Computed values

Crystal & Space group & Case & Functional & Remark & Result \\
\hline
amorphous InZnO_x (In/Zn = 2/1) & - & O atom (bonded to 2 In and 1 Zn; to 3 In and 1 Zn without the defect; 3.00 Å from the defect) at an O vacancy holding one H (charge +1; as H on metal; the missing O was bonded to 3 In and 1 Zn; nearest metals Zn at 1.8 Å, In at 2.1 Å, In at 2.3 Å, In at 2.6 Å and In at 3.4 Å) & DFT-r2SCAN & not checked against measurements; a learned potential made the glass; without the cell's charged background, about 0.2 eV higher per unit of positive charge; with the core hole its sign may differ & initial-state O 1s binding-energy shift (relative to its element's mean in the defect-free film) -0.35 eV; initial-state O 1s binding-energy shift (relative to the same atom without the defect) -0.11 eV \\
adsorbed SiH$_{4}$ on Mo(110) with preadsorbed Cl at 5.3 atoms/nm² & - & simulation cell of 1.12 nm² in the surface plane & r2SCAN+rVV10//rev-vdW-DF2 & the same calculation in rev-vdW-DF2 missed its lab check on clean surfaces; the layer rearranges into a higher form than its reference, and a lower one may exist; it may split as it lands & adsorption energy (negative if bound) -1.99 eV \\
neutral Kr atom interacting with a neutral Ir atom in vacuum & - & lowest electronic state found, relative to the separated-atom limit & scalar-relativistic r2SCAN & not checked against measurements; lacks spin-orbit coupling, which matters here & interaction energy (1.8 Å apart) 5.917 eV; interaction energy (2 Å apart) 2.119 eV; interaction energy (2.2 Å apart) 0.886 eV; interaction energy (2.4 Å apart) 0.405 eV; interaction energy (2.6 Å apart) 0.084 eV; interaction energy (2.8 Å apart) -0.033 eV \\
2×1-reconstructed clean Si(001) & - & reaction SiH3CH3(g) → SiH2CH3* + H* (dissociative adsorption) at the two atoms of one dimer (bare Si and bare Si), 2.36 nm² slab cell & rev-vdW-DF2//r2SCAN+rVV10 & r2SCAN+rVV10 missed its lab check on barriers & activation barrier (from the adsorbed state) 0.39 eV; transition-state energy (relative to the separated reactants) -0.16 eV; reverse barrier 1.95 eV; overall barrier (largest rise from any state to a later one) 0.39 eV \\
HfZrO4 & Pc & vacancy of O next to a vacancy of O, polar orthorhombic phase, Hf and Zr in alternate (001) planes, charge -1, spin 1/2, on the O site with 2 Hf and 2 Zr at a mean 2.19 Å and the O site with 2 Hf and 2 Zr at a mean 2.19 Å, about C1 symmetry, nucleus: Hf with 7 O at 2.04 to 2.26 Å, 3.5 Å from the atom with the most spin & DFT-HSE06 & hardly checked against measurements for such a metal; this charge is never the stable one; the isotropic part lacks core polarization & isotropic ¹⁷⁷Hf hyperfine coupling a 11.2 MHz; axial ¹⁷⁷Hf hyperfine coupling b (A∥ = a + 2b) -0.44 MHz \\
the Σ73 (11 5 0)[001] symmetric tilt grain boundary in bcc W & - & - & DFT-r2SCAN & not checked against measurements & work of separation 5.06 J/m² \\
gaseous RuI(CO) & - & name: carbonyliodoruthenium & ωB97M-V//ωB97X-D3(BJ) & a ground state's spin is unsure & ground-state spin multiplicity 4 \\
the gas-phase reaction Li(iPr-fmd) → Li + iPr-fmd & - & iPr-fmd: N,N'-diisopropylformamidinato & a collision-limit estimate on PBE0-D3(BJ) & not checked against measurements & log10 of an upper bound on the high-pressure rate constant in s⁻¹ (200 °C) -22.8; log10 of an upper bound on the high-pressure rate constant in s⁻¹ (300 °C) -15.8; log10 of an upper bound on the high-pressure rate constant in s⁻¹ (400 °C) -10.9 \\
RP-phase Ba$_{3}$Ti$_{2}$O$_{7}$ & - & (001) film at +2% biaxial strain, space group Fmm2 & r2SCAN+rVV10 & not checked against measurements & effective coordination number of Ti 5; largest displacement of Ti from its ideal site 0.20 Å; largest displacement of O from its ideal site 0.09 Å \\
gas-phase reaction TeH(OtBu) → Te + tBuOH & - & - & ωB97M-V//PBE0-D3(BJ) & not checked against measurements; the products need a change of spin & activation enthalpy at 298 K (one step) 162.5 kJ/mol; Gibbs energy of activation at 298 K and 1 bar (one step) 164 kJ/mol; Gibbs energy of activation at 500 K and 1 bar (one step) 165 kJ/mol; Gibbs energy of activation at 700 K and 1 bar (one step) 166 kJ/mol \\
a-InGaZnO$_{4}$ obtained at a quenching rate of 3 K ps⁻¹ & - & O atom (bonded to 1 Ga and 2 Zn; 3.93 Å from the defect) at an O vacancy holding two H (charge +2; as one H on metal and a hydroxyl; the missing O was bonded to 2 In and 1 Ga; nearest metals Ga at 1.9 Å, In at 2.0 Å, In at 2.3 Å, Ga at 3.3 Å and Zn at 3.6 Å) & LAK on r2SCAN geometries & such values missed their lab check; a learned potential made the glass & quadrupole coupling C_Q of ¹⁷O 4.66 MHz \\
a-HfO$_{2}$ slab with 6.7 surface OH per nm² & - & reaction Hf(NEtMe)4 → HfC12H32N4(H)* (in which the surface's O-H bond parts, with what it took from the surface in brackets; Hf(NEtMe)4 = tetrakis(ethylmethylamido)hafnium) at a full inhibitor layer of (dimethylamino)trimethylsilane (bound by SiMe3(NMe2) + H* → SiC3H9* + C2H7N; 2.5 per nm²), less one molecule per cell,, lateral cell area: 1.19 nm² & r2SCAN+rVV10 & one patch of a glass that a learned potential made & reacting N-H distance at the transition state 1.29 Å; reacting O-H distance at the transition state 1.22 Å; reacting Hf-O distance at the transition state 4.63 Å \\
gas-phase oxidative addition Ru(C2H5)Cp(CO) + NH3 → RuH(C2H5)(NH2)Cp(CO) & - & - & PBE0-D3(BJ)//ωB97X-D3(BJ) & the same calculation in ωB97M-V missed its lab check on transition metals' reaction enthalpies & reaction enthalpy at 298 K 75.7 kJ/mol \\
gas-phase reaction SiMe3Cl + H2O → SiMe3(OH) + HCl & - & - & transition-state theory on ωB97M(2)//PBE0-D3(BJ) & not checked against measurements; the barrier from the reactants' complex may be much higher & log10 of the rate per molecule in s⁻¹ under 100 Pa of the co-reactant (200 °C) -9.4; log10 of the rate per molecule in s⁻¹ under 100 Pa of the co-reactant (300 °C) -7.3; log10 of the rate per molecule in s⁻¹ under 100 Pa of the co-reactant (400 °C) -5.9 \\
CH$_{3}$OH* → CH$_{3}$* + OH* on Ru(0001) & - & - & rev-vdW-DF2 & not checked against measurements & reaction energy (each species adsorbed separately) -0.96 eV \\
amorphous Si$_{3}$N$_{4}$ with surface densities of 4.3 NH$_{2}$ and 4.3 NH per nm² & - & reaction N-H* + TiCl4 → N-TiCl3* + HCl at a full inhibitor layer of acetic acid (bound by AcOH + NH2* → C2H3O2* + NH3; 4.3 per nm²), lateral cell area: 1.16 nm² & r2SCAN+rVV10 & one patch of a glass that a learned potential made; the slab has a lower form & Bader charge of the reacting N atom at the transition state -2.00 e; Bader charge of the reacting H atom at the transition state 0.41 e; Bader charge of the reacting Ti atom at the transition state 2.13 e; Bader charge of the reacting Cl atom at the transition state -0.53 e \\
layered hexagonal (held flat) Al0.67Sc0.33N with Ca on 18.8% of the cation sites and compensating vacancies on 6.25% of the N sites & - & stress-free, one quasi-random Al23Sc16Ca9N45 cell & DFT (LDA) & not checked against measurements & lattice constant a 3.514 Å; lattice constant c 4.415 Å \\
amorphous HfO2 on amorphous In2O3 & - & In atom (bonded to 5 O at 2.09 to 2.19 Å; 2.6 Å from the defect's centre; 2.4 Å into the amorphous In2O3 from the interface) at an O vacancy with added 2 H (charge +4; 2.1 Å into the amorphous In2O3 from the interface) in a stack & HSE06 ΔSCF & atoms' shifts narrowly missed their lab check; one small model of the interface; the passivant doesn't stay bonded at the defect & core-level In 3d binding-energy shift (relative to the same atom without the defect) 0.85 eV \\
CoSi (cobalt silicide) & P2$_{1}$3 & freestanding 0.66 nm (100) film, thickness 12 atomic layers, two mixed Co/Si surfaces, each cut 1.32 Å above the underlying Co/Si layer & RPBE on rescaled r2SCAN geometries & not checked against measurements & excess energy over the bulk crystal (0 K) 0.473 eV/atom; excess energy per nominal surface area (0 K) 2.29 J/m² \\
AlCl adsorbed on Al/Ni-terminated NiAl(110) precovered with 10.7 O per nm² & - & 0.94 nm² cell & rev-vdW-DF2 & - & net Bader charge on the adsorbate 1.70 e; work function change on adsorption 0.45 eV; highest harmonic wavenumber of the adsorbate 566 cm-1 \\
amorphous HfO$_{2}$ on single-layer MoS$_{2}$ & - & O atom (bonded to 1 O at 1.44 Å and 1 Hf at 2.02 Å with an angle of 107°; 0.0 Å from the defect's centre; 2.4 Å into the amorphous HfO2 from the interface) at an O dangling bond (backed by one Hf) (charge +1; 2.4 Å into the amorphous HfO2 from the interface) in a stack & HSE06 ΔSCF on HSE06+D3(BJ) geometries & atoms' shifts narrowly missed their lab check; one small model of the interface; atoms move off their sites & core-level O 1s binding-energy shift (relative to the mean line inside the amorphous HfO2 without the defect) 1.84 eV \\
SiC & P63mc & 4H polytype, in shear on (10-10) along [-12-10], other stresses relaxed & HSE06 on r2SCAN geometries & the same calculation in r2SCAN missed its lab check & ideal shear strength (estimated at r2SCAN's peak strain) 38.8 GPa \\
an isolated pair of neutral Ni and Hf atoms & - & lowest electronic state found, the interaction energy over the bare nuclei's repulsion & scalar-relativistic r2SCAN & not checked against measurements; lacks spin-orbit coupling, which matters here & screening function (1 Å apart) 0.00443; screening function (1.1 Å apart) 0.00287; screening function (1.2 Å apart) 0.00182; screening function (1.3 Å apart) 0.00112; screening function (1.4 Å apart) 0.000654; screening function (1.5 Å apart) 0.000340 \\
gas-phase reaction SiCl(CH3)3 + Si(OH)(CH3)(OSiH3)2 → Si(CH3)(OSiH3)2(OSi(CH3)3) + HCl & - & second reactant: a molecular model of a silanol beside a methyl; surface modeled: a low-k organosilicate & PW6B95-D3(BJ)//ωB97X-D3(BJ) & not checked against measurements & reaction enthalpy at 298 K -23.1 kJ/mol \\
polar orthorhombic (Pca21) HfO2 with Al on 3.12% of the cation sites and V on 3.12% of the cation sites & - & stress-free, one quasi-random Hf30AlVO64 cell & r2SCAN+rVV10 & - & density 10.159 g/cm³; effective polar phonon frequency 289 cm-1 \\
pristine RuAl(110) & - & surface Al atom (bonded to 6 Ru and 4 Al, and to Al of the adsorbate; 0.1 Å below the adsorbate-free surface's top heavy atom) beside intact adsorbed AlMe3, coverage 1.00 × 10¹⁴ cm⁻² & RPBE ΔSCF on r2SCAN+rVV10 geometries & its lab check passed, but had no case like this & core-level Al 2p3/2 binding-energy shift (relative to the substrate's own line) 0.12 eV \\
Ta on W's site beside O on Se's site in free-standing monolayer 2H-WSe2 & - & - & r2SCAN+rVV10+SOC & a carrier spreads over the cell; such values missed their lab check & transition level above valence band (0/-1) 0.36 eV; transition level below conduction band (0/-1) 1.05 eV; transition level relative to the vacuum level (0/-1) -4.73 eV \\
gaseous AlF3(NCMe)⁺ & - & doublet, cation of: (acetonitrile)trifluoroaluminium & ωB97X-D3(BJ) & - & highest Hirshfeld spin population on one F atom 0.50; Hirshfeld spin population on the acetonitrile ligand 0.00 \\
otherwise H-covered Ge(110) & - & reaction Ge2H6(g) → GeH3* + GeH3* (dissociative adsorption) at two bonded surface atoms (bare Ge and bare Ge), 1.36 nm² cell & r2SCAN+rVV10 & - & zero-point correction to the activation barrier (from the adsorbed state) -0.06 eV; zero-point correction to the transition-state energy (relative to the separated reactants) -0.06 eV; zero-point correction to the adsorption energy before reaction 0.00 eV \\
a-Al$_{2}$O$_{3}$ slab with 7.2 surface OH per nm² & - & reaction C3H7Cl2Si* + H2 → C3H8Cl2Si + H* at a full inhibitor layer of trichloro(propyl)silane (bound by Si(nPr)Cl3 + H* → SiC3H7Cl2* + HCl; 2.7 per nm²), at a gas pressure of 10 Pa, in a 1.11 nm² simulation cell & transition-state theory on rev-vdW-DF2//r2SCAN+rVV10 & r2SCAN+rVV10 missed its lab check on layers' densities and losses; a higher saddle may lie on the way; one patch of a glass that a learned potential made; other bonds change too; the loss may only thin the layer; the slab has a lower form & log10 of the net rate per site in s⁻¹, ignoring competing reactions (150 °C) -21.7; log10 of the net rate per site in s⁻¹, ignoring competing reactions (250 °C) -17.1; log10 of the net rate per site in s⁻¹, ignoring competing reactions (350 °C) -14.0; log10 of the net rate per site in s⁻¹, ignoring competing reactions (450 °C) -11.7 \\
HF attack on a Si(NH$_{2}$)$_{3}$-NHBH$_{2}$ cluster representing SiBN with Si–N bond rupture in aqueous medium & - & microsolvated by 3 extra waters, 1 mol/L etchant, associative route & PBE0-D3(BJ)/SMD//B3LYP-D4 & this method missed its lab check & Gibbs energy of the reactant complex relative to the separated reactants (25 °C) -2.8 kJ/mol; Gibbs energy of the first transition state relative to the separated reactants (Si-F forms, 25 °C) 10.1 kJ/mol; Gibbs energy of the first intermediate relative to the separated reactants (adduct, 25 °C) -45.8 kJ/mol; Gibbs energy of the second transition state relative to the separated reactants (Si-O forms and 2 H transfers, 25 °C) 22.8 kJ/mol; Gibbs energy of the second intermediate relative to the separated reactants (adduct, 25 °C) -54.1 kJ/mol; Gibbs energy of the third transition state relative to the separated reactants (Si-N breaks and 2 H transfers, 25 °C) 36.8 kJ/mol \\
GaP (gallium phosphide) & F$\bar{4}$3m & 3-layer microtwin on (111), two-interface total & HSE06 on r2SCAN geometries & - & step in an electron's potential energy across the fault (going towards the cation face) -0.001 eV \\